DFT results

| Compound | Space group | Case | Functional | Remark | Result |
|---|---|---|---|---|---|
| bare monoclinic HfO2(-111) | - | reaction SiH3(NiPr2) → SiH3* + NiPr2* (dissociative adsorption), 1.31 nm² cell | rev-vdW-DF2//r²SCAN+rVV10 | r2SCAN+rVV10 missed its lab check on barriers; a higher saddle may lie on the way | ΔE‡ relative to the adsorbed reactants 0.06 eV; transition state energy ETS referenced to the non-interacting reactants -1.08 eV; activation barrier for the reverse reaction 0.03 eV; overall reaction barrier, taken as the largest uphill energy difference from any earlier to any later state 0.06 eV |
| C | Fd-3m | B on C's site next to Ge on C's site, in its lowest form at each charge | HSE06 | the pair may not be bound | (0/-1) charge transition level above the VBM at -1.5% hydrostatic volume change 1.606 eV; (0/-1) charge transition level above the VBM at +1.5% hydrostatic volume change 1.572 eV; (0/-1) transition level above the valence band maximum under -2% biaxial (001) in-plane strain, for the lowest-energy orientation 1.514 eV; (0/-1) transition level above the valence band maximum under +2% biaxial (001) in-plane strain, for the lowest-energy orientation 1.320 eV; Fermi level above EV at which the stable charge state changes between 0 and -1, for the lowest-energy defect orientation at -1% strain under uniaxial stress along [110] 1.593 eV; Fermi level above EV at which the stable charge state changes between 0 and -1, for the lowest-energy defect orientation at +1% strain under uniaxial stress along [110] 1.555 eV |
| wurtzite GaN | P63mc | Ga-site Fe adjacent to Ga-site Ge (Fe_Ga–Ge_Ga), charge 0, spin 2, about C1 symmetry, nucleus: Ga with 4 N at 1.92 to 1.96 Å, 3.15 Å from the atom with the most spin, the higher in isotropic coupling's size of 2 such | HSE06 | the isotropic part lacks core polarization | gallium-69 contact hyperfine constant 10.3 MHz; ⁶⁹Ga anisotropic hyperfine parameter b (A∥ = a + 2b) 0.78 MHz |
| cluster of 5 Re atoms on the bare MgO(100) surface | - | most stable structure that is 3D or stands on the surface | r²SCAN+rVV10 | - | shortest Re-Re bond length in the cluster 2.19 Å; nearest-neighbour distance to surface O 2.03 Å; total Bader charge of the cluster -0.50 e; cluster-projected net spin moment, Hirshfeld scheme 2.3 μ_B; cluster–substrate binding energy excluding the relaxation of the detached cluster (positive = bound) 5.67 eV |
| ordered Hf0.5Zr0.5O2 | Pc | Hf-site La adjacent to Hf-site Sc (La_Hf–Sc_Hf), polar orthorhombic phase, Hf and Zr in alternate (001) planes, charge -1, spin 1/2, about C1 symmetry, nucleus: Zr with 7 O at 2.02 to 2.29 Å, 2.09 Å from the atom with the most spin | HSE06 | this charge is never the stable one; the isotropic part is numerically unsure by about 3 MHz; the isotropic part lacks core polarization | isotropic ⁹¹Zr HFCC 15.2 MHz |
| Ge(111), with one H on each top Ge atom | - | etch step (*Ge)GeH3 + H2O(g) → *GeH + GeH3(OH)(g) (H2O breaking the last Ge-Ge back bond), 1.25 nm² cell | HSE06-D3(BJ)//r²SCAN+rVV10 | not checked against measurements | reactant adsorption energy (negative if bound) -0.12 eV; energy of the separated products relative to the separated reactants 0.69 eV; energy of the adsorbed products relative to the separated reactants 0.39 eV; desorption energy of the gas-phase product 0.30 eV |
| Co | Fm-3m | free-standing 2.94 nm thick (100) film, 17 atomic layers, 300 K, current along [011], by projection on atomic spheres | PBEsol | a lower magnetic state may have been missed | fraction of the ballistic conductance carried by layer 1 from the top 6.3 %; fraction of the ballistic conductance carried by layer 2 from the top 5.5 %; fraction of the ballistic conductance carried by layer 3 from the top 5.8 %; fraction of the ballistic conductance carried by layer 4 from the top 5.6 %; fraction of the ballistic conductance carried by layer 5 from the top 5.9 %; fraction of the ballistic conductance carried by layer 6 from the top 5.8 % |
| amorphous In-Ga-Zn oxide (In:Ga:Zn = 2:3:1) | - | Ga atom (neighbours O at 1.82, 1.86 and 1.87 Å; nearest metal Zn at 2.97 Å; 1.9 Å from the defect) with the most spin in its sphere at an O vacancy holding one H (charge 0; as H on metal; the missing O was bonded to 1 In, 2 Ga and 1 Zn; nearest metals Ga at 1.9 Å, Zn at 2.1 Å, Ga at 2.5 Å, In at 2.7 Å and Ga at 3.3 Å) | r2SCAN | not checked against measurements; a learned potential made the glass; it may ionize in a larger cell; this method's Ga and In couplings were 30 to 70% too small in two measured radicals; the isotropic part lacks core polarization; this form is never the stable one in HSE06 | ⁶⁹Ga isotropic hyperfine coupling constant 1504 MHz; ⁶⁹Ga hyperfine tensor eigenvalue closest to zero 1456 MHz; principal ⁶⁹Ga HFCC (middle in magnitude) 1461 MHz; ⁶⁹Ga hyperfine coupling Azz (largest-magnitude principal value) 1594 MHz |
| wurtzite Al0.75Sc0.25N with Ca on 8.33% of the cation sites and Ti on 8.33% of the cation sites | - | stress-free, one quasi-random Al28Sc12Ti4Ca4N48 cell | HSE06 on r²SCAN+rVV10 geometries | this method missed its lab check | computed band gap (counting any defect levels) 2.80 eV |
| NiCl2(10-14) + 1 NiCl2 unit | - | reaction Ni(en)* + 2 Cl* → NiCl2(en)(g) (en = ethylenediamine) at the added Ni atom (originally bonded to 4 Cl), 1.44 nm^2 surface supercell | rev-vdW-DF2//r²SCAN+rVV10 | not checked against measurements | energy change on desorption of the etch product 1.83 eV |
| aqueous cleavage of the Ge-Si bond of Ge(OH)-Si at a corner of a ten-atom cage cut from silicon and capped with H, as on a (111) face, with Si elsewhere (a cluster model of SiGe) by water | - | +3 explicit H2O, pure H2O, direct, no adduct | ωB97M-V/C-PCM//B3LYP-D4 | this method missed its lab check; ωB97M-V's barriers for Ge and SiGe are far above those from measured etch rates | ΔG‡ at 25 °C (maximum rise in G from the reactants or any prior minimum) 162.1 kJ mol⁻¹; base-10 logarithm of the per-bond Eyring rate (s⁻¹) in neat water at 25 °C -15.6 |
| reaction Ir(MeCp)(cod)* → Ir(cod)* + (MeCp)* on Ir(111) precovered with 1.2 (MeCp) per nm² | - | 1.61 nm² cell, cod: 1,5-cyclooctadiene | optB88-vdW//rev-vdW-DF2 | the same calculation in rev-vdW-DF2 missed its lab check on clean surfaces' barriers; the path may rise further; any barrier to entering the layer is left out; only an estimate, as no saddle converged | apparent activation barrier, referenced to the gas-phase reactant 0.05 eV |